Simulation summary

formula  space group  system  theory  formation energy E_f [eV]
monoclinic ordered CdS0.2Te0.8  Cm, no. 8  neutral vacant tellurium site (Va(Te)) (site 4 of 4), 30-atom supercell, referenced to the pure elements  SevenNet-l3i5+D3(BJ) (machine-learned potential)  2.3